Simulation summary

r²SCAN shifted to the HSE06 gap run on Bi3InTa4O16 (P1) finished: refractive index n for 589 nm light polarised at 6° to the c axis = 2.31, n(589 nm, E nearly ⊥ ac) = 2.33, index of refraction at 589 nm approximately perpendicular to the bc-plane = 2.38
r²SCAN run on LaZnGa3 (I4mm) finished: unscreened free-carrier plasma energy ħω_p = 4.20 eV, smallest principal Drude plasma energy ħω_p = 2.86 eV, position of the lowest plasmon resonance = 13.41 eV, Q_LSP (−ε′/ε″) at 633 nm = 0.09, solar absorptance of an opaque sample = 36 %, T_lum (film thickness 10 nm) = 16 %
r²SCAN run on YRhPt2 (P4/mmm) finished: D(EF) = 0.94 per eV per atom
r²SCAN run on HfMn6Ge6 (P6/mmm) finished: mean atoms-in-molecules (AIM) charge on Hf = 1.61 e, mean atoms-in-molecules (AIM) charge on Mn = 0.26 e, mean atoms-in-molecules (AIM) charge on Ge = -0.53 e
r²SCAN run on Ir2Al2Si (P-3m1) finished: maximum ρλ over the transport axes = 19.4 ×10⁻¹⁶ Ω m²
r²SCAN run on VRuAg2 (P4/nmm) finished: hyperbolic bandwidth = 0.00 eV, average interband ε₂ between 800 and 2500 nm = 52
r²SCAN + SOC run on RbAlF4 (P4/mmm) finished: SOC-corrected r2SCAN band gap = 8.06 eV
r²SCAN+U+rVV10 run on ungemachite (K3Na8Fe(NO3)2(SO4)6·6H2O) finished: E_form = -1.61 eV/atom